DFT results

With TM, we obtain for Ba2 O6 Sc1 Ti1 in Fm-3m (constrained to the Ba2ScSnO6 lattice) a mean density of states in a window of roughly ±0.2 eV centred on EF of 0.674 states/eV per atom.
With PBEsol, we obtain for Li2 O4 Si1 Sr1 in I-42m a ΔHf of -2.7 eV/atom.
Calculations on Mg2 O7 Sb2 in C2/m with HSEsol yield a calculated band gap of 4.0 eV.
With PET-OMAD-S (machine-learned potential), we obtain for C1 Lu4 S3 in I4/mmm a volume of 18 Å^3/atom.
Calculations on BaS3 in Aea2 (+1.2% uniaxial strain along [010]) with r²SCAN yield a lowest Γ-point phonon frequency excluding acoustic modes (imaginary reported as negative) of 45.53 cm-1, a mean high-frequency relative permittivity of 4.524 and a long-wavelength index of refraction (isotropic average) of 2.127.
With r²SCAN, we obtain for Ag3 Au1 Te2 in R32 a cell length a of 7.720 angstrom, a length of lattice vector c of 8.885 angstrom, a crystal density of 8.428 g/cc, a ⟨dNN⟩ of 2.756 angstrom and an avg. distance from Te to its 7 NNs of 2.918 angstrom. Experimentally, Ag3 Au1 Te2 (petzite, I4132) has a density of 9.214 g/cm³ (298 K, X-ray density).
With HSE06, we obtain for Ag1 B1 Mg2 O4 in I-42m a calculated direct band gap of 4.222 eV and a directionally averaged hole effective mass (harmonic mean) of 1.265 m0.
Calculations on Cd6 S2 Se3 Te1 in P31m with PBEsol (remark: doubtful) yield a mean high-frequency relative permittivity of 7.490 and a long-wavelength index of refraction (isotropic average) of 2.737.